{"formula": "the reaction Mo(PhEt)2(g) + 22/3 (CH3)2NNH2(g) → Mo(s) + 22/3 CH3NCH2(g) + 22/3 HCN(g) + 26/3 CH4(g)", "case": "PhEt: ethylbenzene", "xc": "optB88-vdW//rev-vdW-DF2", "remark": "this method missed its lab check, putting depositions too far uphill", "electronic reaction energy [eV]": 4.03, "reaction free energy with each gas at 1 bar (200 °C) [eV]": -9.33, "reaction free energy with each gas at 1 bar (300 °C) [eV]": -11.74, "reaction free energy with each gas at 1 bar (400 °C) [eV]": -14.15}